Calculated properties

According to DFT-r2SCAN, Mg6In2Al (C2/c) has a formation energy from the elements of -0.03 eV per atom.